| Formula | Case | Functional | Remark | ΔΦ_B,n (> 0 when the effective work function increases) [eV] |
|---|---|---|---|---|
| interstitial O in a stack of orthorhombic Hf0.5Zr0.5O2 between TiN(111) electrodes | 2.6 Å inside the electrode from interface 1, 6.3×10¹³ per cm² | PBEsol | one site in one model; only metastable here; the oxide holds a little charge at the Fermi level; only its sign was checked against measurements | -0.01 |
| H_O in the Ti3AlC(001)/a-HfO2/Ti3AlC(001) stack | 1.8 Å from the electrode's outer plane at interface 1, at a site bonded to 1 Al + 2 Hf, 7.2×10¹³ per cm² | PBEsol | one site in one model; the oxide holds a little charge at the Fermi level; only its sign was checked against measurements | -0.03 |
| O_N substitution in the TiN(111)/amorphous HfO2/TiN(111) sandwich containing 5.2 extra O per nm² | 3.6 Å inside the electrode from interface 1, at a site bonded to 6 Ti, 8.6×10¹³ per cm² | HSE06 | one site in one model; run without spin; only its sign was checked against measurements | -0.01 |
| O interstitial in an O-enriched TiN(001)/a-ZrO2/TiN(001) stack (+5.2 O/nm²) | 1.7 Å from the electrode's outer plane at interface 2, 8.6×10¹³ per cm² | LAK | one site in one model; includes a wider rearrangement of the stack; only its sign was checked against measurements | 0.19 |